Simulation summary

With HSE06 ΔSCF, we obtain for a P atom (bonded to 4 In at 2.52 to 2.65 Å; 2.0 Å into the InP from the interface) in a stack of Al2O3 on In-terminated InP(001) (remark: atoms' shifts narrowly missed their lab check; one small model of the interface) a P 2p core-level shift with respect to the mean binding energy in the InP interior of -0.07 eV.